First-principles data

## LaSO (110) surface (Cmce), 10.9 Å slab
PBE results
nearest-neighbor distance averaged over all atoms: 2.231 Å
geometric slab thickness excluding atomic radii: 9.951 Å
shortest interatomic distance d_min: 2.115 Å

## Li9Al4 (110) surface (P-1), 4.3 Å slab
PET-OMAD-S (machine-learned potential) results
surface energy σ: 0.80 J m⁻²

## GaN, Ta at the Ga position, +0.75% biaxial strain in the (0001) plane, 1/18 doping
PBE results
remark: doubtful: the moment doesn't fit the electron count, so bands are partly filled on this k-mesh
net spin magnetic moment per cell: 1.245 Bohr magnetons
largest local magnetic moment (spin contribution): 0.388 Bohr magnetons

## Zn5S4Te (I-4m2)
Stillinger-Weber (force field) results
bulk elastic modulus: 88 GPa

## D019 WCo3 (P63/mmc), neutral O in an interstitial position, 24-atom supercell, Co-rich conditions
PBE results
formation energy E_f: 1.18 eV

## alpha-Ta2C (P-3m1), (10-10) surface, 10.7 Å film
PBE results
computed electronic band gap: 0.00 eV
observed: bulk Ta2C (P-3m1): band gap = 0 eV (a metal, no gap)

## W2MoSi6 (110) surface (I4/mmm), 9.1 Å slab
optB88-vdW results
N(E) within ~0.2 eV of EF: 0.456 states/eV per atom

## alpha-cristobalite SiO2 (001) surface, 8.8 Å slab
PBE results
IP: 8.13 eV
observed: SiO2 (amorphous): ionisation energy = 9.4 eV